Task: estimate the transition-state theory on r²SCAN+rVV10 (no better than guessing on published processes) result for the initial uptake of tricarbonyl(trimethylenemethane)ruthenium after the inhibitor acetic acid (100 Pa; a full layer wherever it stays) on natively oxidized Cu (modeled by Cu2O(100), 5.6 μ-OH/nm²) vs amorphous SiO2 (4.1 OH/nm²) (gas-phase precursor at a pressure of 10 Pa) (remark: this method missed its lab check on sticking probabilities; first steps on ideal surfaces, not a film's selectivity; one patch of a glass that a learned potential made; the reference surface relaxed to a lower form; the slab has a lower form; this approach missed its lab check on selectivity; uptake on SiO2 may be too high; uptake on oxidised Cu is rough).
Answer: decimal log of the ratio of uptake rates on oxidized Cu and on SiO2 at 150 °C -3.1 and decimal log of the ratio of uptake rates on oxidized Cu and on SiO2 at 250 °C -2.4